DFT results

rev-vdW-DF2 gives solid Ag(C9H27Si4)(C11H20N2) (C9H27Si4 has SMILES C[Si](C)(C)[Si-]([Si](C)(C)C)[Si](C)(C)C, C11H20N2 has SMILES CC(C)(C)n1[c-][n+](C(C)(C)C)cc1) (molecular crystal, space group P21/c, 4 formula units per primitive cell) an average Ag–C bond length of 2.139 angstrom, an average Ag–Si bond length of 2.393 angstrom, a shortest intermolecular hydrogen–hydrogen contact distance of 2.15 angstrom, a min. intermol. C-H dist. of 2.85 angstrom, a min. intermol. Si-H dist. of 3.33 angstrom and a min. intermol. Ag-C dist. of 3.77 angstrom.